Simulation summary

## orthorhombic GeHfSe3 [Pnma], neutral missing Hf atom, under hafnium-rich conditions
r2SCAN+rVV10 results
energy of formation: 6.62 eV

## Sb2TeSe2 [R-3m], neutral Te vacancy, Te-rich
r2SCAN+rVV10 results
energy of formation: 1.82 eV

## cubic Cu3O12V4Y [Im-3], neutral missing O atom, under oxygen-rich conditions
DFT-r2SCAN results
energy of formation: 3.88 eV

## triclinic LiSrAl3N4 (strontium lithium aluminum nitride) [P-1], neutral missing Al atom, under aluminum-rich conditions
DFT-r2SCAN results
energy of formation: 8.21 eV